First-principles data

LaY2Se4 (Cmcm)
functional: r2SCAN+rVV10
worst-axis resistivity scaling figure of merit ρ_0 × λ: 109 ×10⁻¹⁶ Ω m²

SrCuAgSb2 (I-4m2)
functional: r2SCAN+rVV10
worst-axis resistivity scaling figure of merit ρ_0 × λ: 26.3 ×10⁻¹⁶ Ω m²

MgCu3Si2 (Immm)
functional: r2SCAN
worst-axis resistivity scaling figure of merit ρ_0 × λ: 15.5 ×10⁻¹⁶ Ω m²

Pt8B2P (C2/m)
functional: r2SCAN
worst-axis resistivity scaling figure of merit ρ_0 × λ: 21.0 ×10⁻¹⁶ Ω m²

Mg4PtZn3 (P4/mmm)
functional: r2SCAN
worst-axis resistivity scaling figure of merit ρ_0 × λ: 11.7 ×10⁻¹⁶ Ω m²

CaCu3Mn3RuO12 (R-3)
functional: r2SCAN+U
worst-axis resistivity scaling figure of merit ρ_0 × λ: 42.5 ×10⁻¹⁶ Ω m²
current spin polarisation P: 58 %

Nb3Ir2Pt (P4/mmm)
functional: r2SCAN
worst-axis resistivity scaling figure of merit ρ_0 × λ: 8.82 ×10⁻¹⁶ Ω m²

Ti4WC5 (R-3m)
functional: r2SCAN
worst-axis resistivity scaling figure of merit ρ_0 × λ: 21.0 ×10⁻¹⁶ Ω m²

PtAuSb4 (P21/c)
functional: r2SCAN
worst-axis resistivity scaling figure of merit ρ_0 × λ: 20.6 ×10⁻¹⁶ Ω m²

HfNbGa6 (P4/mmm)
functional: r2SCAN
worst-axis resistivity scaling figure of merit ρ_0 × λ: 35.2 ×10⁻¹⁶ Ω m²

NdZn5 (P6/mmm)
functional: r2SCAN
worst-axis resistivity scaling figure of merit ρ_0 × λ: 17.9 ×10⁻¹⁶ Ω m²

NiMnAsO6 (P-31c)
functional: r2SCAN+U
worst-axis resistivity scaling figure of merit ρ_0 × λ: 44.8 ×10⁻¹⁶ Ω m²
current spin polarisation P: 100 %

VTeSe4 (C2/m)
functional: r2SCAN+rVV10
worst-axis resistivity scaling figure of merit ρ_0 × λ: 259 ×10⁻¹⁶ Ω m²
current spin polarisation P: 24 %

Ta3Nb2Al (Cmmm)
functional: r2SCAN
worst-axis resistivity scaling figure of merit ρ_0 × λ: 14.7 ×10⁻¹⁶ Ω m²

Sr2Tc2Si2C (C2/m)
functional: r2SCAN
worst-axis resistivity scaling figure of merit ρ_0 × λ: 48.9 ×10⁻¹⁶ Ω m²

NbIrB3 (Cmcm)
functional: r2SCAN
worst-axis resistivity scaling figure of merit ρ_0 × λ: 27.8 ×10⁻¹⁶ Ω m²

ScCu2Ge2 (I4/mmm)
functional: r2SCAN
worst-axis resistivity scaling figure of merit ρ_0 × λ: 22.0 ×10⁻¹⁶ Ω m²

PdSbO4 (I41md)
functional: r2SCAN
worst-axis resistivity scaling figure of merit ρ_0 × λ: 64.7 ×10⁻¹⁶ Ω m²
current spin polarisation P: 100 %

Mg3RuIr2Sn3 (P-62m)
functional: r2SCAN
worst-axis resistivity scaling figure of merit ρ_0 × λ: 19.0 ×10⁻¹⁶ Ω m²

La4Bi2AsSe (P2/m)
functional: r2SCAN+rVV10
worst-axis resistivity scaling figure of merit ρ_0 × λ: 34.4 ×10⁻¹⁶ Ω m²

La12Zn5Sn (Immm)
functional: r2SCAN
worst-axis resistivity scaling figure of merit ρ_0 × λ: 38.9 ×10⁻¹⁶ Ω m²

UPS (P4/nmm)
functional: r2SCAN
worst-axis resistivity scaling figure of merit ρ_0 × λ: 336 ×10⁻¹⁶ Ω m²
current spin polarisation P: -79 %

Li5SnAs3 (C2/c)
functional: r2SCAN
worst-axis resistivity scaling figure of merit ρ_0 × λ: 243 ×10⁻¹⁶ Ω m²

Ta4NbRu (Cmmm)
functional: r2SCAN
worst-axis resistivity scaling figure of merit ρ_0 × λ: 19.1 ×10⁻¹⁶ Ω m²

Sc4CuAu2Zn (R-3m)
functional: r2SCAN
worst-axis resistivity scaling figure of merit ρ_0 × λ: 13.8 ×10⁻¹⁶ Ω m²

Ti2MnCoRh2Ga2 (P-4m2)
functional: r2SCAN
worst-axis resistivity scaling figure of merit ρ_0 × λ: 26.7 ×10⁻¹⁶ Ω m²
current spin polarisation P: 46 %

La5Zn2Te (I4/mcm)
functional: r2SCAN
worst-axis resistivity scaling figure of merit ρ_0 × λ: 42.8 ×10⁻¹⁶ Ω m²
current spin polarisation P: 17 %

PdCr3S6 (R-3)
functional: r2SCAN
worst-axis resistivity scaling figure of merit ρ_0 × λ: 56.5 ×10⁻¹⁶ Ω m²
current spin polarisation P: -51 %

La5B2O2N4 (C2/m)
functional: r2SCAN
worst-axis resistivity scaling figure of merit ρ_0 × λ: 57.3 ×10⁻¹⁶ Ω m²

Li2IrSi3 (P63/mmc)
functional: r2SCAN
worst-axis resistivity scaling figure of merit ρ_0 × λ: 19.6 ×10⁻¹⁶ Ω m²

Ta14V (P42/mnm)
functional: r2SCAN
worst-axis resistivity scaling figure of merit ρ_0 × λ: 31.6 ×10⁻¹⁶ Ω m²

Pt6Cu5Sn (Cmmm)
functional: r2SCAN
worst-axis resistivity scaling figure of merit ρ_0 × λ: 11.1 ×10⁻¹⁶ Ω m²